First-principles data

DFT (r2SCAN) run on Hf4NbN5 (space group I4/m) finished: formation energy from the elements = -1.8 eV atom⁻¹
r2SCAN+rVV10 run on CrTeS (space group P3m1) finished: unscreened plasma energy of the conduction electrons = 3.91 eV, minimum principal-axis bare plasma energy ħω_p,min = 1.46 eV, position of the lowest plasmon resonance = 19.55 eV, onset of interband transitions = 0.31 eV, total solar absorptance of an opaque surface = 56 %, visible transmittance T_vis at a film thickness of 10 nm = 40 %
hybrid DFT (HSE06) run on K3Ni2PaO6 (space group C2/m) finished: largest sphere-integrated Ni moment magnitude = 1.72 μB
r2SCAN+U run on Cs2LiCeCl6 (space group Fm-3m) finished: Cl NQR frequency ν_NQR (highest line) = 2.94 MHz